ThNiAl [P-62m] by r²SCAN => magnetic moment 0.0 μB/atom
tetragonal BiOI [P4/nmm] by r2SCAN+D4 => magnetic moment 0.0 μB/atom
Ti2OsRh [Fm-3m] by GGA-PBEsol => magnetic moment 0.0 μB/atom
Ru3Be [Cmcm] by r²SCAN => magnetic moment 0.0 μB/atom
BaHgTe2 [I4_1/amd] by r2SCAN+rVV10 => magnetic moment 0.0 μB/atom
PtAu3Al8 [Pm-3m] by r²SCAN => magnetic moment 0.0 μB/atom
Th3IrGa5 [P-62m] by r²SCAN => magnetic moment 0.0 μB/atom
Sr10As9 [R-3m] by r2SCAN+rVV10 (remark: the magnetic order is undecided) => magnetic moment 0.0 μB/atom
KBaBiSb2 [Imm2] by r2SCAN+rVV10 => magnetic moment 0.0 μB/atom
SrPd9As2P3 [P6_3/mmc] by r²SCAN => magnetic moment 0.0 μB/atom
high-pressure orthorhombic FeP4 by r²SCAN => magnetic moment 0.0 μB/atom
SrCu4P2 [R-3m] by r²SCAN => magnetic moment 0.0 μB/atom
LaCdGa [P6_3mc] by GGA-PBEsol => magnetic moment 0.0 μB/atom
Ba2CaCu2O6 [I4/mmm] by r²SCAN => magnetic moment 0.0 μB/atom
double perovskite Sr2AlTaO6 by r2SCAN+rVV10 => magnetic moment 0.0 μB/atom
ScNb3O6 [P6322] by r²SCAN => magnetic moment 0.0 μB/atom